monoclinic ZrO2 in P21/c, N on O's site, on the O site with 3 Zr neighbours at a mean 2.09 Å, net spin 1 μB at charge +2 and 0 μB at charge +1, in a metastable form at charge +1
functional: DFT-r2SCAN
remark: it has rearranged away from the named sites; one charge is never the lowest (negative U); such barriers missed their lab check, and real ones can be far lower
height of the crossing point above the initial-state minimum in the configuration coordinate diagram, electron capture at q = +2: 1.26 eV
Marcus barrier height for electron trapping at the defect with charge +2: 0.36 eV